Computed values

LDA predicts that Pb substituting for Si in Mn5Si3-type Zr5Si3 [P63/mcm] (16.7% Pb) has an electronic density of states near the Fermi level (within about 0.4 eV) of 0.583 states/eV per atom.
HSE06 gives a Sc_Bi center in hexagonal Bi2Ge3O9 [P6_3/m] (1 in 4) a substitution energy E_sub of -5.10 eV.
HSE06+D3(BJ) predicts that an As_Se center (site 4 of 4) in orthorhombic ReMo3Se8 [Imm2] (1 in 16) (remark: doubtful: it includes the strain energy of another functional's geometry) has a substitution energy E_sub of -0.02 eV.
r2SCAN gives the (10-10) surface of Cd3SSe2 [P63mc] (11.0 Å film) a specific surface energy of 0.34 J m⁻².